Calculated properties

PBEsol on HSE06 geometries predicts that a magnesium-on-silicon substitution adjacent to an oxygen-site vacancy in α-quartz SiO$_2$ (charge +1, spin 1/2, about C1 symmetry, nucleus: O with 1 Si at 1.67 Å and 1 Mg at 1.96 Å, with the most spin) (remark: HSE06, which gave the structure, may spread the hole too far) has a ¹⁷O A$_{iso}$ of -18.5 MHz, a uniaxial hyperfine constant b of the oxygen-17 nucleus (A∥ = a + 2b) of -81.9 MHz, an e²qQ/h for ¹⁷O of -7.97 MHz and an atomic spin population (Voronoi partitioning) of 0.557 electrons.
harmonic transition-state theory on RPBE//rev-vdW-DF2 predicts that the reaction SiF2N(CH3)2* → SiFN(CH3)2* + F* on Ni/Si-terminated NiSi(111) (remark: the surface itself rearranges; no saddle, as the path falls straight to the products) has a log10 of the reverse rate constant in s⁻¹ at 300 °C, per site at unit coverages of 8.0.
PBEsol predicts that SrSnO$_3$ perovskite ((110) film at 0% biaxial strain, space group P-1) (remark: not checked against measurements; functionals give different space groups) has a strain energy referenced to the fully relaxed, stress-free cell of 0.2 meV per formula unit and an in-plane stress (σ$_{xx}$ + σ$_{yy}$)/2 (tensile positive) of 0.0 GPa.
ωB97M-V//ωB97X-D3(BJ) gives the gas-phase dissociative ionization e⁻ + SiF3(hfac) → SiF3 + hfac⁺ (rearranged) + 2 e⁻ (hfac: hexafluoroacetylacetonato) (remark: not checked against measurements) a 0 K thermochemical threshold energy of 14.70 eV.
PBEsol ΔSCF on r²SCAN geometries gives a vacancy of S next to a vacancy of S in 2H-MoS2 (P63/mmc) (2H polytype, at the measured lattice, charge 0, atom: Mo with 4 S at 2.39 Å and 2 Mo at 2.85 Å, 2.3 Å from the defect) (remark: such values missed their lab check, which had only other elements; less sure, as charge may have moved towards the hole) a binding-energy shift of the Mo 3d photoemission peak from its position in the defect-free material of -0.16 eV.
r2SCAN predicts that an O atom (bonded to 1 In and 2 Ga; 3.33 Å from the defect) at interstitial H (charge -1; as a hydroxyl; nearest metals Zn at 2.4 Å, Ga at 2.4 Å, Zn at 2.7 Å, In at 3.1 Å and In at 3.3 Å) in a-InGaZnO$_4$ (remark: not checked against measurements; a learned potential made the glass; metals trap two of the electrons, and in HSE06 such forms are almost never as stable as charge +1; includes a lasting rearrangement of the glass; without the cell's charged background, about 0.2 eV higher per unit of positive charge; with the core hole its sign may differ) has an initial-state O 1s binding energy relative to the average for oxygen in the defect-free film of -0.31 eV and an initial-state O 1s core-level shift (CLS) from the same atom's binding energy in the pristine structure of 0.01 eV.
ωB97M-V with measured sublimation enthalpies and rev-vdW-DF2's formation energy of the solid predicts that the reaction Ru(tmm)(CO)3(g) + 6 Al(CH3)3(g) → RuAl6(s) + CH3CCH(g) + 1/2 C2H2(g) + 3 CO(g) + 1/2 H2(g) + 18 CH3(g) (tmm: trimethylenemethane) (remark: this method missed its lab check) has a heat of reaction at 298 K (ΔH) of 32.97 eV.
rev-vdW-DF2 gives an adlayer of OH on Mo/Si-terminated tetragonal MoSi2(110) (1.25 nm² cell) (remark: not checked against measurements; at best metastable in rev-vdW-DF2) an adsorbate formation energy averaged over the layer, 8.0 nm⁻², with chemical potentials set by H$_2$O(g) and H$_2$(g) of -0.72 eV, an adsorbate formation energy averaged over the layer, 11.2 nm⁻², with chemical potentials set by H$_2$O(g) and H$_2$(g) of -0.70 eV, an adsorbate formation energy averaged over the layer, 12.8 nm⁻², with chemical potentials set by H$_2$O(g) and H$_2$(g) of -0.67 eV, an adsorbate formation energy averaged over the layer, 13.6 nm⁻², with chemical potentials set by H$_2$O(g) and H$_2$(g) of -0.60 eV and an adsorbate formation energy averaged over the layer, 16.8 nm⁻², with chemical potentials set by H$_2$O(g) and H$_2$(g) of -0.33 eV.